{"formula": "Al₂O₃/cation-terminated In₀.₅Ga₀.₅As(001)", "case": "In atom (bonded to 3 As at 2.67 to 2.72 Å and 1 In at 3.08 Å; 2.2 Å from the defect's centre; 6.1 Å into the In0.5Ga0.5As from the interface) at an As vacancy (charge +1; 4.8 Å into the In0.5Ga0.5As from the interface) in a stack", "xc": "PBEsol ΔSCF on HSE06 geometries", "remark": "atoms' shifts narrowly missed their lab check; one small model of the interface; the alloy is an ordered stand-in", "core-level In 3d binding-energy shift (relative to the mean line inside the In0.5Ga0.5As without the defect) [eV]": 0.14, "initial-state part of the In 3d shift (relative to the mean line inside the In0.5Ga0.5As without the defect) [eV]": 0.25, "final-state (screening) part of the In 3d shift (relative to the mean line inside the In0.5Ga0.5As without the defect) [eV]": -0.11}
{"formula": "Nb,N-codoped monoclinic HfO₂ (P21/c) with Nb on 3.12% of cation sites and N on 1.56% of anion sites", "case": "stress-free, one quasi-random Hf31NbO63N cell", "xc": "r2SCAN+rVV10", "monoclinic angle [degrees]": 99.3, "volume per cation site [Å³]": 34.21}
{"formula": "quartz (SiO₂)", "sg": "P3₂21", "case": "substitutional carbon impurity at the oxygen site, charge 0, spin 1, about C1 symmetry, nucleus: O with 2 Si at 1.60 to 1.61 Å, 2.77 Å from the atom with the most spin", "xc": "PBEsol on HSE06 geometries", "isotropic ¹⁷O hyperfine coupling a [MHz]": -5.10, "axial ¹⁷O hyperfine coupling b (A∥ = a + 2b) [MHz]": -1.95, "quadrupole coupling eQVzz/h of ¹⁷O [MHz]": -4.72, "net spin on the atom (in its Voronoi cell) [electrons]": 0.029}
{"formula": "reaction RuF5* + Si* → RuF4* + SiF* on Ru/Si-terminated CsCl-type RuSi(110)", "xc": "r2SCAN+rVV10//rev-vdW-DF2", "remark": "the same calculation in rev-vdW-DF2 missed its lab check; the barrier may be too low, as DFT didn't follow the whole path", "activation barrier from the separately adsorbed reactants [eV]": 0.80}
{"formula": "a-InGaZnO (In:Ga:Zn = 1:1:4)", "case": "Ga atom (neighbours O at 1.79, 1.87, 1.87 and 1.90 Å; nearest metal Ga at 3.03 Å; 4.38 Å from the defect) at an O vacancy (charge +1; the missing O was bonded to 1 In, 1 Ga and 2 Zn; nearest metals Ga at 1.8 Å, Zn at 2.2 Å, In at 2.5 Å, Zn at 2.6 Å and Zn at 3.2 Å)", "xc": "LAK on r2SCAN geometries", "remark": "a learned potential made the glass; this form is never the stable one in HSE06", "net s spin on the atom (in its PAW sphere) [electrons]": 0.006, "net p spin on the atom (in its PAW sphere) [electrons]": 0.006, "net d spin on the atom (in its PAW sphere) [electrons]": 0.002}
{"formula": "amorphous TiO2 with 4.1 OH per nm²", "case": "reaction O-H* + Ru(EtCp)2 → O-Ru(EtCp)* + EtCpH (Ru(EtCp)2 = bis(ethylcyclopentadienyl)ruthenium) at a full inhibitor layer of aniline (bound by aniline + OH* → C6H6N* + H2O; 2.7 per nm²), less one molecule per cell,, 1.46 nm² cell", "xc": "optB88-vdW//r2SCAN+rVV10", "remark": "not checked against measurements; an unconfirmed saddle; one patch of a glass that a learned potential made", "transition-state energy (relative to the separated reactants) [eV]": 0.45, "activation barrier (from the adsorbed state) [eV]": 1.85, "shift of the transition-state energy by the inhibitor (inhibited less uninhibited surface, each at its best site) [eV]": 0.42}
{"formula": "OSiO* → SiO* + O* on Ir(111)", "xc": "optB88-vdW//rev-vdW-DF2", "remark": "the same calculation in rev-vdW-DF2 missed its lab check", "activation barrier from the adsorbed reactant [eV]": 0.98}
{"formula": "surface-bound Mo(OH)Cl on (001)-oriented, Mo/N-terminated beta-phase Mo₂N", "xc": "rev-vdW-DF2", "net Bader charge on the adsorbate [e]": -0.57, "work function change on adsorption (one adsorbate per 1.08 nm²) [eV]": -0.14, "highest harmonic wavenumber of the adsorbate [cm-1]": 3591}
{"formula": "In-Zn-O in the amorphous phase (In:Zn at. ratio 2:1)", "case": "In atom (bonded to 6 O; 3.16 Å from the defect) at interstitial H (charge -1; as H on metal; nearest metals Zn at 1.7 Å, In at 1.8 Å, Zn at 3.0 Å, In at 3.2 Å and In at 3.3 Å)", "xc": "DFT-r2SCAN", "remark": "not checked against measurements; a learned potential made the glass; usually not the lowest form at this charge; without the cell's charged background, about 0.2 eV higher per unit of positive charge; with the core hole its sign may differ", "initial-state In 1s binding-energy shift (relative to its element's mean in the defect-free film) [eV]": -0.05, "initial-state In 1s binding-energy shift (relative to the same atom without the defect) [eV]": 0.04}
{"formula": "Y,Ga-codoped polar orthorhombic (Pca2_1) ZrO₂ with Y on 3.12% and Ga on 3.12% of the cation sites and compensating vacancies on 1.56% of the O sites", "case": "stress-free, one quasi-random Zr30YGaO63 cell, uniform polarization reversal with the polar and spacer layers swapping roles", "xc": "DFT-PBEsol", "remark": "not checked against measurements", "switching barrier [meV per formula unit]": 29.3, "energy of the reversed state relative to the start, with the dopants left in place [meV per formula unit]": 13.3, "spontaneous polarization (half the charge switched along c) [μC/cm²]": 48.4}
{"formula": "Si(110) covered by a monolayer of hydrogen (one atom bound to each uppermost Si)", "case": "reaction Si-H* + AsH3 → Si-AsH2* + H2, 1.25 nm² cell", "xc": "r2SCAN+rVV10", "length of the new As-Si bond in the product [Å]": 2.40}
{"formula": "a single Rh adatom on bare TiN(111), ending in Ti", "case": "unreacted with the surface", "xc": "RPBE", "remark": "the same calculation in r2SCAN+rVV10 missed its lab check; the program warned about an electronic state; the slab's magnetism may be an artefact", "binding energy against the free atom (positive if bound) [eV]": 5.75}
{"formula": "isolated neutral V–Pt atom pair", "case": "lowest electronic state found, the interaction energy over the bare nuclei's repulsion", "xc": "scalar-relativistic r2SCAN", "remark": "not checked against measurements; r2SCAN's free V atom has a configuration that isn't the lowest in CCSD(T); lacks spin-orbit coupling, which matters here", "screening function (1 Å apart)": 0.00551, "screening function (1.1 Å apart)": 0.00366, "screening function (1.2 Å apart)": 0.00238, "screening function (1.3 Å apart)": 0.00148, "screening function (1.4 Å apart)": 0.000866, "screening function (1.5 Å apart)": 0.000446}
{"formula": "surface decomposition of CH₃CH* to CH₂CH* + H* on the Si termination of CoSi₂(111)", "xc": "RPBE//rev-vdW-DF2", "remark": "not checked against measurements", "reaction energy (each species adsorbed separately) [eV]": 0.13}
{"formula": "slab model of the tetragonal Hf₀.₅Zr₀.₅O₂ (101) surface (P42/nmc, free-standing, 5 cation layers)", "case": "indexed on a 3.6 × 3.6 × 5.2 Å cell, Hf and Zr in alternate planes, with 1 HF taken up on each face per 45 Å² cell", "xc": "LDA on r2SCAN+rVV10 geometries", "remark": "not checked against measurements; sensitive to the arrangement of H", "magnitude of the difference between its faces' vacuum levels [eV]": 0.08}
{"formula": "SiO2 on 4H-SiC(11-20)", "case": "model's 5 O atoms bonded to one C and one Si in the amorphous SiO2 in a stack", "xc": "PBEsol on HSE06 geometries", "remark": "atoms' shifts narrowly missed their lab check; one small model of the interface", "mean initial-state O 1s binding-energy shift (relative to the mean line inside the amorphous SiO2) [eV]": 0.44, "lowest initial-state O 1s binding-energy shift (relative to the mean line inside the amorphous SiO2) [eV]": 0.36, "highest initial-state O 1s binding-energy shift (relative to the mean line inside the amorphous SiO2) [eV]": 0.59}
{"formula": "Co(iPr-dad) adsorbed on Co/Si-terminated CoSi(100)", "case": "iPr-dad: 1,4-diisopropyl-1,4-diazabutadiene", "xc": "optB88-vdW//rev-vdW-DF2", "remark": "the same calculation in rev-vdW-DF2 missed its lab check", "formation energy (against Co(s), CH4(g), NH3(g) and H2(g)) [eV]": 5.66}
{"formula": "2H-WSe₂", "case": "substitutional erbium impurity at the tungsten site", "xc": "DD-RSH-CAM", "distance from the Er atom to its nearest neighbour, Se (charge 0) [Å]": 2.69, "displacement of the Er atom from the lattice site (charge 0) [Å]": 0.02, "distance from the Er atom to its nearest neighbour, Se (charge -1) [Å]": 2.68, "displacement of the Er atom from the lattice site (charge -1) [Å]": 0.01, "distance from the Er atom to its nearest neighbour, Se (charge -2) [Å]": 2.69, "displacement of the Er atom from the lattice site (charge -2) [Å]": 0.01}
{"formula": "vacant O site in amorphous In–Ga–Zn oxide (In:Ga:Zn = 4:2:3)", "case": "Fermi level at the conduction band minimum, against ½O2", "xc": "HISS", "remark": "a learned potential made the glass; not checked against measurements", "standard deviation over samples of the formation energy at the most stable site (charge +2) [eV]": 0.17, "standard deviation over samples of the formation energy at the most stable site (charge 0) [eV]": 0.30}
{"formula": "CH₃NH* → CH₃N* + H* on Si-terminated TiSi(210) (b < c < a)", "xc": "harmonic transition-state theory on r2SCAN+rVV10//rev-vdW-DF2", "remark": "the same calculation in rev-vdW-DF2 missed its lab check on barriers", "log10 of the forward rate constant in s⁻¹ (200 °C)": 5.6, "log10 of the forward rate constant in s⁻¹ (300 °C)": 7.0, "log10 of the forward rate constant in s⁻¹ (400 °C)": 7.9, "log10 of the backward rate constant in s⁻¹ (300 °C, per site at unit coverages)": 1.2}
{"formula": "cubic diamond (C)", "case": "platinum at an interstitial site, in the growth that favours it most, with chemical potentials relative to the elements of 0 eV for Pt", "xc": "r2SCAN with HSE06 band edges", "remark": "a lower state may be missing; an unsure finite-size correction; not converged with the cell's size; not checked against measurements", "formation energy with Fermi level at valence band top (charge +3) [eV]": 21.20, "formation energy with Fermi level at valence band top (charge +2) [eV]": 20.53}
{"formula": "gas-phase dissociative electron attachment e⁻ + SiH2(NMe2)2 → SiH(NMe2)2⁻ + H", "xc": "PBE0-D3(BJ)//ωB97X-D3(BJ)", "remark": "not checked against measurements", "thermochemical threshold energy at 0 K [eV]": 2.78}
{"formula": "O interstitial in low-density amorphous InGaZnO₄ (4.75 g/cm³)", "case": "at a site where it rests at charge 0 as a peroxide ion, with O bonded to Ga at 1.94 Å, Zn at 2.21 Å, and O bonded to Ga at 2.05 Å, In at 2.21 Å, Fermi level at the conduction band minimum, against ½O2", "xc": "DD-PBE0", "remark": "a learned potential made the glass; not checked against measurements, and a related check on crystals missed; a single hole may be bound too weakly; one site in one model; includes a lasting rearrangement of the glass", "formation energy (charge -1) [eV]": -1.11}
{"formula": "gas-phase oxidative addition Ir(MeCp) + HI → IrH(MeCp)I", "xc": "ωB97X-D3(BJ)", "I-H distance (broken bond, in the product) [Å]": 2.94, "I-H Mayer bond order (broken bond, in the product)": 0.00, "Ir-I distance (new bond in the product) [Å]": 2.54, "Ir-I Mayer bond order (new bond in the product)": 0.98, "Ir-H distance (new bond in the product) [Å]": 1.60, "Ir-H Mayer bond order (new bond in the product)": 0.93}